First-principles data

When the reaction Mo(PhEt)2 → C16H19Mo* + H* (by C-H scission; Mo(PhEt)2 = bis(ethylbenzene)molybdenum) at a full inhibitor layer of butanal (bound by butanal → C4H7O* + ½ H2; 4.0 per nm²) on W(110) (clean surface) (cell footprint 1.48 nm²) is calculated with r²SCAN+rVV10, the reacting C-H distance at the transition state is 1.58 Å, the reacting H-W distance at the transition state is 1.79 Å and the reacting C-W distance at the transition state is 2.45 Å.
When the reaction Ru(tmm)(CO)3 → C7H5O3Ru* + H* (by C-H scission; Ru(tmm)(CO)3 = tricarbonyl(trimethylenemethane)ruthenium) at a full inhibitor layer of methanesulfonic acid (bound by MeSO3H → CH3SO3* + ½ H2; 5.7 per nm²) on Ru(0001) (clean surface) (cell footprint 1.57 nm²) is calculated with r²SCAN+rVV10 (remark: an inhibitor lifts off the surface, over an unknown barrier; includes a rearrangement of the surface; the inhibitors move aside, over an unknown barrier), the reacting C-H distance at the transition state is 1.54 Å, the reacting H-Ru distance at the transition state is 1.96 Å and the reacting C-Ru distance at the transition state is 2.08 Å.
We ran r²SCAN+rVV10 on the reaction HfCp(NMe2)3 → C11H22HfN3* + H* (by C-H scission; HfCp(NMe2)3 = (cyclopentadienyl)tris(dimethylamido)hafnium) at a full inhibitor layer of iodoethane (bound by EtI → C2H5* + I*; 2.7 per nm²) on Cu(111) (clean surface) (cell footprint 1.48 nm²) (remark: an unconfirmed saddle; the inhibitors move aside, over an unknown barrier) and found that its reacting C-H distance at the transition state is 1.83 Å, its reacting H-Cu distance at the transition state is 1.75 Å and its reacting C-Cu distance at the transition state is 2.91 Å.
We ran r²SCAN+rVV10 on the reaction MoCp2H2 → C10H11Mo* + H* (by C-H scission; MoCp2H2 = bis(cyclopentadienyl)dihydridomolybdenum) at a full inhibitor layer of bis(dimethylamino)dimethylsilane (bound by SiMe2(NMe2)2 → SiC6H17N2* + ½ H2; 2.0 per nm²) on Mo(110) (clean surface) (cell footprint 1.54 nm²) (remark: the inhibitors move aside, over an unknown barrier) and found that its reacting C-H distance at the transition state is 1.49 Å, its reacting H-Mo distance at the transition state is 1.82 Å and its reacting C-Mo distance at the transition state is 2.21 Å.